Computed values

reaction Mo((CH3)3CN)2Cl2* → Mo(CH3C(CH2)(CH3)N)((CH3)3CN)Cl2* + H* on Mo(110) precovered with 9.1 NH per nm², simulation cell of 1.75 nm² in the surface plane; harmonic transition-state theory on rev-vdW-DF2 (remark: this method missed its lab check on clean surfaces' barriers; the layer has a lower arrangement that the search missed; the layer rearranges into a higher form than its reference, and a lower one may exist; may be too fast, as any rise to the separated fragments isn't counted); common logarithm of the reaction probability per surface collision from the gas phase at 300 °C, layer blocking not included 0.0
reaction RhCp(CO)2* → Rh(cyclo[CCHCHCHCH])(CO)2* + H* on Rh(211) precovered with 11.2 H per nm², simulation cell of 1.78 nm² in the surface plane; harmonic transition-state theory on rev-vdW-DF2 (remark: this method missed its lab check on clean surfaces' barriers; the barrier may be too low, as DFT didn't follow the whole path; DFT didn't follow the whole path; the saddle is mainly another motion than the bond's breaking; may be too fast, as any rise to the separated fragments isn't counted); common logarithm of the reaction probability per surface collision from the gas phase at 300 °C, layer blocking not included 0.0
CH<sub>3</sub>CH<sub>2</sub>I* dissociating to C<sub>2</sub>H<sub>5</sub>* + I* on Ru(0001) at 1.9 chd/nm², 1.59 nm² cell, chd: 1,3-cyclohexadiene; harmonic transition-state theory on RPBE//rev-vdW-DF2 (remark: any barrier to entering the layer is left out; further bonds break past the saddle); common logarithm of the reaction probability per surface collision from the gas phase at 300 °C, layer blocking not included -4.5